Simulation summary

- hexagonal RhCo [P-6m2], +1% (11-20) biaxial strain: rVV10 V/N 13 A^3/atom
- cubic ZrPtSi [F-43m], constrained to the TiPtSi lattice: DFT-PBEsol bulk modulus K 265 GPa
- MgP2ZrS6, sheet, constrained to the MgP2TiS6 lattice: DFT-PBEsol electronic density of states at the Fermi level N(EF) 0.562 states/eV per atom
- orthorhombic MnV2P2O10 [Fdd2]: PBE+U cell parameter a 11.44 angstrom, b 16.15 angstrom, cell length c 7.251 angstrom
- hexagonal ordered Ge1.5Si1.5N4 [P-6], +1.2% (0001) biaxial strain: DFT-PBEsol softest optical mode frequency at q = 0 (negative if unstable) 136.7 cm-1, mean high-frequency relative permittivity 4.772
- orthorhombic Ni3Cu3Sn2 [Pmm2]: DFT-PBE (remark: doubtful: it includes the strain energy of another functional's geometry) formation energy per atom 0.0 eV atom⁻¹
- cubic LiCaTiH6 [F-43m]: DFT (LDA) maximum site-projected spin moment 0.671 μB
- trigonal WMoS3Se [P3m1], -0.5% (0001) biaxial strain: GFN1-xTB (tight binding) V/N 18 A^3/atom
- ScYO3 [R3c], -2.25% uniaxial strain along [0001], other dimensions held: DFT-PBEsol conduction-band effective mass 0.95 m_e
- monoclinic InSc5GaN7 [Cm]: DFT-PBEsol V/N 11 A^3/atom
- trigonal ZrHf2SSe5 [P3m1], uniaxial strain ∥ [0001]: +1%: rVV10 ΔE vs. the undeformed cell 0.314 meV per atom, longitudinal stress in uniaxial tension (+) or compression (−) 0.382 GPa
- orthorhombic Sr2SnS4 [Ama2], uniaxial strain ∥ [100]: -2%: DFT (r2SCAN) (remark: doubtful) hole effective mass (harmonic mean over directions) 1.605 m_e